| formula | space group | case | functional | remark | result |
|---|---|---|---|---|---|
| chromium antimony trisulfide (CrSbS3) | Pnma, orthorhombic | (001) surface, 12.5 Å film | DFT-LDA | - | E_vac − E_VBM 4.90 eV |
| Co2GaGe | Fm-3m, cubic | neutral germanium-on-cobalt antisite defect, 32-atom cell, from the pure elements | GGA-PBEsol | doubtful | formation enthalpy 2.94 eV |
| K2ScInO4 | P2/m | - | HSE | - | computed max. energy gap near E_F 4.500 eV; computed energy gap between occupied and unoccupied states 4.500 eV |
| CaPbBi2As2O12 | C2, monoclinic | - | MACE-MPA-0 (machine-learned potential) | - | average volume per atom 14.2 Å³/atom |